Within HSE06, a threefold-coordinated Si with two O and one Si neighbours and an unpaired dangling bond, near the SiO$_{2}$/Si(110) interface (1.4 Å into the amorphous SiO2 from interface 1, total charge 0, reaction: Si-H → bare Si + H on a nearby anion) (remark: one path at one site in one model; this method missed its lab check) is found to have a forward barrier of 3.44 eV, a reverse barrier of 0.93 eV and a reaction energy (final less initial state) of 2.51 eV.
Within HSE06, an O vacancy in the near-interface region of crystalline monoclinic HfO$_{2}$(001) on amorphous SiO$_{2}$ (2.5 Å into the monoclinic HfO2 from interface 1, total charge +1, reaction: H in the O vacancy → the vacancy + H on a nearby anion) (remark: one path at one site in one model; not checked against measurements) is found to have a forward barrier of 3.04 eV, a reverse barrier of 0.86 eV and a reaction energy (final less initial state) of 2.18 eV.
Within LC-ωPBE, a Si_3≡C• defect near the interface of SiO$_{2}$ on the polar faces of 4H-SiC (0.8 Å into the 4H-SiC from interface 2, the C face, (000-1), of 4H-SiC against SiO2, total charge 0, reaction: C• + HF → C-F + H) (remark: one path at one site in one model; not checked against measurements) is found to have a forward barrier of 3.07 eV, a reverse barrier of 1.19 eV and a reaction energy (final less initial state) of 1.88 eV.
a normal Si-O bond near the amorphous SiO$_{2}$/amorphous InGaZnO$_{4}$ interface (model 2) (0.8 Å into the amorphous SiO2 from interface 2, total charge 0, reaction: Si-O + H2O → Si-OH + H-O) was studied in RPBE (remark: one path at one site in one model; an end point may not be fully relaxed; more than one step, with one saddle converged; no saddle lies above both ends; not checked against measurements), where its forward barrier equals 0.80 eV.
near-interface V_O, a-Al$_{2}$O$_{3}$ on bixbyite In$_{2}$O$_{3}$(001) (1.9 Å into the amorphous Al2O3 from interface 2, total charge +1, reaction: H in the O vacancy → the vacancy + H on a nearby anion) was studied in HISS (remark: one path at one site in one model; not checked against measurements), where its forward barrier equals 2.57 eV.
a regular As-As bond near the Al$_{2}$O$_{3}$/As-terminated In$_{0.5}$Ga$_{0.5}$As(001) interface (1.2 Å into the In0.5Ga0.5As from interface 1, the upper As-terminated (001) face of In0.5Ga0.5As against Al2O3, total charge 0, reaction: among the atoms of As-As + H2O, a step that breaks As-Al and O-H and forms As-H) was studied in RPBE (remark: one path at one site in one model; a more direct path may be much lower; not checked against measurements), where its forward barrier equals 0.46 eV and its reverse barrier equals 0.98 eV.
defect-free O site near the all-amorphous interface of HfO$_{2}$ on InGa$_{3}$Zn$_{2}$O$_{8}$ (4.1 Å into the amorphous InGa3Zn2O8 from interface 1, total charge +1, reaction: O-H → H on another O, sought towards the channel's middle) was studied in HSE06 (remark: one path at one site in one model; not checked against measurements), where its forward barrier equals 0.29 eV, its reverse barrier equals 0.11 eV and its reaction energy (final less initial state) equals 0.18 eV.
Within HSE06, a Si dangling bond (backed by two Si and one Ge, a centre of the Pb family) near the interface of SiO$_{2}$ on strained Si$_{0.75}$Ge$_{0.25}$(001), lattice-matched in-plane to Si (0.9 Å into the Si0.75Ge0.25 from interface 1, total charge 0, reaction: Si-H + H′2 → Si-H′ + HH′) (remark: one path at one site in one model; this method missed its lab check) is found to have a forward barrier of 2.52 eV, a reverse barrier of 2.42 eV and a reaction energy (final less initial state) of 0.10 eV.
Within r2SCAN, Si dangling-bond defect of the Si_2O≡Si type near the interface of HfSiO$_{4}$ on Si(001) (0.6 Å into the Si from interface 2, the lower (001) face of Si against HfSiO4, total charge +1, reaction: Si-H + H on an anion → bare Si + H2) (remark: one path at one site in one model; the reactants have a lower arrangement; the same calculation in HSE06 missed its lab check) is found to have a forward barrier of 0.67 eV and a reaction energy (final less initial state) of 0.49 eV.
Si dangling bond with mixed Ge/O/Si backbonding near the interface of a HfO$_{2}$/SiO$_{2}$ stack on Si$_{0.75}$Ge$_{0.25}$(001) pseudomorphic to Si (0.6 Å into the Si0.75Ge0.25 from interface 1, the upper (001) face of Si0.75Ge0.25 against SiO2, total charge 0, reaction: Si-H + H′2 → Si-H′ + HH′) was studied in r2SCAN (remark: one path at one site in one model; more than one step, with one saddle converged; the same calculation in HSE06 missed its lab check), where its forward barrier equals 1.81 eV and its reverse barrier equals 2.14 eV.
a regular Al-O bond near the interface of amorphous Al2O3 on amorphous In3GaZn2O8 (0.0 Å into the amorphous Al2O3 from interface 1, total charge 0, reaction: among the atoms of Al-O + HF, a step that breaks Zn-O, Zn-O, O-H, O-Al and Al-O and forms Ga-O, Zn-O, Zn-O, Zn-O, O-H and Al-O) was studied in r2SCAN (remark: one path at one site in one model; a more direct path may be much lower; may include a change elsewhere in the stack; not checked against measurements), where its forward barrier equals 0.60 eV and its reverse barrier equals 0.80 eV.
a dangling bond of N3≡Ga• type near the SiO$_{2}$ interface with both polar faces of GaN (0.7 Å into the GaN from interface 1, the Ga face, (0001), of GaN against SiO2, total charge 0, reaction: Ga• + H2O → Ga-OH + H) was studied in LC-ωPBE (remark: one path at one site in one model; the dangling bond's spin starts on another atom; the released atom ends up bonded, not free; more than one step, with one saddle converged; not checked against measurements), where its forward barrier equals 1.93 eV.
Si dangling bond back-bonded to two N and one O near the Si$_{2}$N$_{2}$O/Si(001) interface (3.4 Å into the amorphous Si2N2O from interface 2, total charge +1, reaction: Si-H + H on an anion → bare Si + H2) was studied in r2SCAN (remark: one path at one site in one model; the bonds that change differ from those named; the reactants have a lower arrangement; not checked against measurements), where its forward barrier equals 0.40 eV and its reaction energy (final less initial state) equals -0.33 eV.
Within HSE06, an N vacancy near the interface of Si$_{3}$N$_{4}$ on the polar faces of GaN (3.4 Å into the amorphous Si3N4 from interface 1, the Ga face, (0001), of GaN against Si3N4, total charge +1, reaction: the N vacancy + H2 → 2 H on its cations) (remark: one path at one site in one model; not checked against measurements) is found to have a forward barrier of 0.74 eV, a reverse barrier of 1.68 eV and a reaction energy (final less initial state) of -0.94 eV.
a regular O atom near the interface of amorphous SiO2 on β-Ga2O3(-201) (5.8 Å into the amorphous SiO2 from interface 2, total charge +1, reaction: among the atoms of O-H, a step that breaks O-H and forms O-H) was studied in HSE06 (remark: one path at one site in one model; a more direct path may be much lower; not checked against measurements), where its forward barrier equals 1.62 eV and its reverse barrier equals 1.30 eV.